Simulation summary

At the r²SCAN+rVV10 level, CuC10O2N2H8S2 (space group P-1) shows an opposite-spin valence band edge below the VBM of 0.12 eV and an absolute difference between majority- and minority-spin CBM energies of 1.11 eV.
At the r²SCAN+rVV10 level, barium zirconium telluride (BaZrTe3) (space group Pnma) shows an elastic tensor component C44 of 25.7 GPa, an elastic tensor component C55 of 21.5 GPa and an elastic tensor component C66 of 32.8 GPa.
At the hybrid DFT (HSE06) level, C11H7BF9N3 (space group P21) shows a calculated direct gap E_g^dir of 5.10 eV and a calculated E_g^SOC of 5.10 eV.
At the DFT (r2SCAN) level, B6Ba7O18Zr (space group R-3) shows a DOS effective mass m_d* of the conduction band of 2.8 m_e, a conduction-band effective DOS at 300 K of 1.2e+20 per cm³, a ΔE to next CB of 0.03 eV, a m_h of 7.3 m_e, a valence-band density-of-states effective mass of 14 m_e and a N_v at 300 K of 1.3e+21 per cm³.
According to r²SCAN+rVV10, Sr3Pt4Sb4 (space group Immm) has a color coordinate L* of 74, an a* value of 5, a b* value of 9 and a chroma C* of 10.
At the DFT (r2SCAN) level, BaCaSn (space group P-62m) shows a ΔE_f of -0.78 eV/atom.
At the DFT (r2SCAN) level, zirconium nitride (Zr3N2) (space group R-3m) shows an elastic tensor component C11 of 383 GPa, an elastic tensor component C12 of 93.5 GPa, an elastic tensor component C13 of 113 GPa, an elastic tensor component C33 of 358 GPa, an elastic tensor component C44 of 79.5 GPa and an elastic tensor component C14 of -36.8 GPa.
According to DFT (r2SCAN), NbTeO5 (space group P1) has a mean Bader charge on niobium atoms of 2.88 e, a mean Bader charge on tellurium atoms of 3.04 e and a mean Bader charge on oxygen atoms of -1.18 e.